First-principles data

Ge dangling bond (backed by three Si) with added OH near the interface of SiO2 on relaxed Si0.75Ge0.25(001), Si0.75Ge0.25 side of interface 2, d = 0.6 Å by HSE (remark: one site in one model; a metastable level; a lower structure may be missing; the passivant doesn't stay bonded at the defect; the defect moves or rebonds away from this site; its rebonding leaves an atom further out short of a bond; its depth differs with its charge; this method missed its lab check) → ε(-1/-2) − E_VBM, Si0.75Ge0.25 0.98 eV